* TiMoS2Se2 [P-6m2]: RPA@r²SCAN formation energy -1.04 eV atom⁻¹
* AgIn5 [P-62m]: DFT-HSE06 (remark: doubtful: it relaxed to a cell whose proportions differ from the given one's by over 8%) formation energy 0.04 eV atom⁻¹
* V5Ru [Cmmm]: PET-OMAD-S (machine-learned potential) formation energy -0.24 eV atom⁻¹
* BeMg4Se3Te2 [Imm2]: DFT-r2SCAN formation energy -1.13 eV atom⁻¹
* GaAl3P3Sb [Amm2]: AM05 formation energy -0.35 eV atom⁻¹
* Ag2ZrF6 [P-31m]: DFT-PBEsol formation energy -2.46 eV atom⁻¹
* LiGaSn [Fmmm]: DFT-HSE06 formation energy -0.13 eV atom⁻¹
* Hf2GaN [P6_3/mmc]: DFT-HSE06 (remark: doubtful: it includes the strain energy of another functional's geometry) formation energy -1.17 eV atom⁻¹
* BaHgSe2 [Amm2]: DFT (LDA) (remark: doubtful: it includes the strain energy of another functional's geometry) formation energy -1.15 eV atom⁻¹
* Ag4Au2TaNbSe8 [P-4m2]: DFT-r2SCAN formation energy -0.45 eV atom⁻¹
* Mg2PbSiAs4 [I-4]: rVV10 (remark: doubtful: it includes the strain energy of another functional's geometry) formation energy -0.21 eV atom⁻¹
* NaRhGa [P4/nmm]: DFT-HSE06 formation energy -0.46 eV atom⁻¹
* PbSi3CGe3 [Pmm2]: SCAN formation energy 0.29 eV atom⁻¹
* CaGeF6 [R-3]: DFT-HSE06 formation energy -3.20 eV atom⁻¹
* SrPd7 [Fm-3m]: SevenNet-l3i5 (machine-learned potential) formation energy -0.17 eV atom⁻¹
* InGaSTe2 [Cc]: PET-OMat-S (machine-learned potential) formation energy -0.41 eV atom⁻¹
* ZnPbGeO4 [Pmc21]: DFT (LDA) formation energy -1.21 eV atom⁻¹
* BaRuRhP2 [I-4m2]: MS-PBEl formation energy -0.98 eV atom⁻¹
* ZnInGaSeS2Te [P1]: PET-OMAD-S+D3(BJ) (machine-learned potential) formation energy -0.57 eV atom⁻¹
* In5GaSb6 [P-4m2]: DFT (LDA) formation energy -0.10 eV atom⁻¹
* Sr2CuAg3Te4 [C222]: DFT-PBEsol formation energy -0.64 eV atom⁻¹
* Mo2IrNi [Pmmm]: SCAN (remark: doubtful: it includes the strain energy of another functional's geometry) formation energy -0.19 eV atom⁻¹
* H4SnN2F2 [C2/m]: rVV10 formation energy -1.02 eV atom⁻¹
* Fr2HfF6 [P-3m1]: DFT-HSE06 (remark: doubtful: it includes the strain energy of another functional's geometry) formation energy -3.54 eV atom⁻¹
* BeCdSi2As4 [I-4]: PET-MAD-S 1.6+D3(BJ) (machine-learned potential) formation energy -0.21 eV atom⁻¹
* KNaZn2As2 [P-3m1]: DFT-HSE06 (remark: doubtful: it includes the strain energy of another functional's geometry) formation energy -0.53 eV atom⁻¹
* BiSb3S2Te4 [R3m]: PET-OMat-S+D3(BJ) (machine-learned potential) formation energy -0.20 eV atom⁻¹
* La6Pb3O2 [I4/mmm]: DFT (LDA) formation energy -1.55 eV atom⁻¹
* Hf2Sn2O [P4/mmm]: BEEF-vdW formation energy -0.67 eV atom⁻¹
* HfGeAs [P4/nmm]: DFT-PBEsol formation energy -0.73 eV atom⁻¹
* NbMo2Pt [P4_2/mmc]: DFT-r2SCAN formation energy -0.22 eV atom⁻¹
* ZrNbSe4 [P2/m]: r²SCAN+D3(BJ) formation energy -1.23 eV atom⁻¹